DFT results

## yttrium gallium iodide YGaI4 (space group C2/m)
r2SCAN+rVV10 results
valence band DOS mass: 0.60 m₀
effective valence band density of states (300 K): 1.2e+19 cm⁻³
splitting of the top two valence bands: 1.28 eV

## Pb2SeBr2 (space group R-3m)
r2SCAN shifted to the HSE06 gap with spin–orbit coupling results
refractive index at 589 nm (E ⊥ c): 3.48
refractive index along the c axis at 589 nm: 3.28

## scandium magnesium antimonide Sc6MgSb2 (space group P-62m)
DFT-r2SCAN results
ε_2^inter(3 eV): 11
ε_2^inter(5 eV): 9.2

## Pb3O(OH)2I2 (space group C2/m)
r2SCAN shifted to the HSE06 gap with spin–orbit coupling results
n(589 nm) at 29° from the a axis: 2.21
refractive index n_b at 589 nm: 2.38
refractive index (589 nm, 12° from c): 2.62

## GeWF6 (space group R-3)
DFT-HSE06 results
calculated E_g (direct): 2.03 eV

## cesium thallium indium fluoride Cs2TlIn3F12 (space group R-3m)
DFT-r2SCAN results
distance between the nearest indium and fluorine atoms: 2.02 angstrom
distance between the nearest thallium and fluorine atoms: 2.82 angstrom
distance between the nearest cesium and fluorine atoms: 2.93 angstrom

## copper americium bromide CuAmBr6 (space group C2/m)
r2SCAN+U+rVV10 results
cell volume per atom: 30.1 Å^3/atom

## Al2S5SeZn3 (space group R3)
DFT-r2SCAN results
splitting of the top two valence bands: 0.19 eV

## AmB4Cr3O12 (space group C2)
r2SCAN+U results
m*_DOS (electrons): 15 m₀
N_c at room temperature: 1.5e+21 cm⁻³
energy separation to the next conduction band of the same spin: 1.82 eV
opposite-spin CB edge relative to the overall CB minimum: 2.52 eV
hole effective mass: 13 m₀
valence band DOS mass: 5.6 m₀

## Sn3SbF9 (space group Pbcm)
DFT-r2SCAN results
average electron effective mass: 1.00 m₀

## TlSnVF6 (space group P1), 119Sn Mössbauer spectrum
DFT-r2SCAN results
Sn isomer shift relative to CaSnO3 or SnO2: 3.78 mm/s
electric quadrupole splitting at the tin nucleus: 1.32 mm/s
electric field gradient V_zz at Sn: -15.6 ×10²¹ V/m²
asymmetry parameter η of the Sn EFG tensor: 0.38

## C7H7Cl2N (space group P21/c)
r2SCAN+rVV10 results
cell volume per atom: 10.6 Å^3/atom

## W-Pt compound WPt2 (space group Cmcm)
DFT-r2SCAN results
real permittivity ε′ at 633 nm: 19
imaginary part of the dielectric constant at a wavelength of 633 nm: 28

## β-AlCaF6Na
r2SCAN shifted to the HSE06 gap results
direct optical absorption onset E_onset at 1 μm⁻¹: 9.85 eV
calculated E_onset − E_g: 0.27 eV
direct optical absorption onset E_onset at 10 μm⁻¹: 10.32 eV
α at 589 nm (direct transitions only): 0.00 per μm
ideal solar conversion efficiency of a 0.5 micron thick PV cell without phonon-assisted absorption: 0.0 %

## CsK2Au3Bi2 (space group R-3m)
r2SCAN+rVV10 results
Pugh ratio (K/G): 1.93
longitudinal sound velocity: 2.19 km/s
v_t: 1.21 km/s
mean sound speed: 1.35 km/s
θ_D: 127 K
κ_ph,min: 0.26 W/mK

## CrGeO6W (space group P4_2nm)
r2SCAN+U results
W 5d orbital occupancy per atom: 3.2
occupied W 5d band centre relative to the VBM: -4.35 eV
O 2p orbital occupancy per atom: 5.0
occupied O 2p band centre relative to the VBM: -3.93 eV

## Nd4Ni3O8 (space group I4/mmm)
DFT-HSE06 results
remark: 4f levels left out
calculated E_gap: 1.50 eV

## Rb2UTe3 (space group C2/m)
r2SCAN+rVV10 results
unsigned on-site spin magnetic moment (U, w/ SOC): 1.99 μB

## Ca-Pd-Bi compound CaPd4Bi2 (space group P4_2/mnm)
DFT-r2SCAN results
magnitude of C_Q(Pd): 41.4 MHz
maximum palladium nuclear quadrupole resonance (NQR) frequency: 12.4 MHz
electric field gradient V_zz at Bi: 30.3 ×10²¹ V/m²
asymmetry parameter η of the Bi EFG tensor: 0.65
magnitude of C_Q(Bi): 309 MHz
maximum bismuth nuclear quadrupole resonance (NQR) frequency: 49.8 MHz

## HfRh2 (space group Cmmm)
DFT-r2SCAN results
maximum ρλ over the transport axes: 21.8 ×10⁻¹⁶ Ω m²

## Ni-Cu-Al compound Ni2CuAl (space group Cmmm)
DFT-r2SCAN results
ε_2^inter(0.5 eV): 30
ε_2^inter(0.75 eV): 32
ε_2^inter(1 eV): 36
ε_2^inter(1.25 eV): 34
ε_2^inter(1.5 eV): 25
ε_2^inter(2 eV): 17

## Rb2WF6 (space group P-3m1)
r2SCAN+U results
electric field gradient V_zz at F: 7.98 ×10²¹ V/m²
asymmetry parameter η of the F EFG tensor: 0.32

## Ni-Pt-Ag compound NiPt5Ag2 (space group I4/mmm)
DFT-r2SCAN results
Ni 3d projected DOS at the Fermi level (states/eV per Ni atom): 1.13
Pt 5d projected DOS at the Fermi level (states/eV per Pt atom): 0.90
Ag 4d projected DOS at the Fermi level (states/eV per Ag atom): 0.097

## Sr-Y-Mg compound Sr4YMg5 (space group P4/mmm)
DFT-r2SCAN results
magnetic moment per atom: 0.02 μB per atom